{"formula": "PdPtCu2", "sg": "R3m", "xc": "r2SCAN", "Fermi-level DOS including spin-orbit effects [per eV per atom]": 0.42}
{"formula": "Ga₃Ru₄Hf", "sg": "Pmmm", "xc": "r2SCAN", "calculated band gap [eV]": 0.00}
{"formula": "Ca₄CmO(BO₃)₃", "sg": "Cm", "xc": "r2SCAN", "average Bader charge of Ca [e]": 1.62, "mean net atomic charge of curium from Bader analysis [e]": 2.14, "average Bader charge of B [e]": 2.40, "average Bader charge of O [e]": -1.58}
{"formula": "VCl₃", "sg": "P1̄", "xc": "r2SCAN+U+rVV10", "electron occupation of the 3d subshell per vanadium atom": 3.4, "occupied V 3d band center relative to the valence band maximum [eV]": -1.84, "electron occupation of the 3p subshell per chlorine atom": 5.4, "occupied Cl 3p band center relative to the valence band maximum [eV]": -2.67}
{"formula": "Al₃Ga₃La₂", "sg": "Pm", "xc": "r2SCAN", "free-carrier plasma frequency [eV]": 3.54, "root-mean-square Fermi velocity [×10⁵ m/s]": 5.79, "electrical resistivity times electron MFP [×10⁻¹⁶ Ω m²]": 24.7, "minimum plasma energy ħω_p [eV]": 2.72, "ħω_p (max) [eV]": 4.74, "resistivity–mean free path product along the best axis [×10⁻¹⁶ Ω m²]": 14.4}
{"formula": "rhombohedral Ir₃Te₈", "xc": "r2SCAN+rVV10", "elastic tensor component C15 [GPa]": -1.9}
{"formula": "CuCoZrSc", "sg": "F4̄3m", "xc": "r2SCAN", "closest Sc–Cu contact distance [angstrom]": 2.78, "closest Zr–Co contact distance [angstrom]": 2.78}
{"formula": "NpKCl₅", "sg": "C2/c", "xc": "r2SCAN+rVV10", "abs(m_spin) on Np (SOC) [μB]": 2.68}
{"formula": "YBaON", "sg": "Pca2₁", "xc": "HSE06", "calculated smallest valence-to-conduction band separation at the same k-point [eV]": 2.87, "calculated E_g^SOC [eV]": 2.79}
{"formula": "NbV2Al2", "sg": "C2/m", "xc": "r2SCAN", "electron occupation of the 4d subshell per niobium atom": 4.5, "occupied Nb 4d band centre relative to E_F [eV]": -1.98, "electron occupation of the 3d subshell per vanadium atom": 3.9, "occupied V 3d band centre relative to E_F [eV]": -1.38, "electron occupation of the 3p subshell per aluminum atom": 2.3, "occupied Al 3p band centre relative to E_F [eV]": -2.98}
{"formula": "IrPm₂LiO₆", "sg": "P2₁/c", "xc": "r2SCAN", "remark": "4f levels left out", "convex hull distance ΔE_hull [meV/atom]": 0.0, "calculated density [g cm⁻³]": 8.17, "net magnetisation without the 4f contribution [μB per formula unit]": 0.00, "energy of formation including the spin-orbit interaction [eV/atom]": -2.556}
{"formula": "SnAu₄Mg₃", "sg": "Im3̄m", "xc": "r2SCAN", "volume [Å3/atom]": 18.5}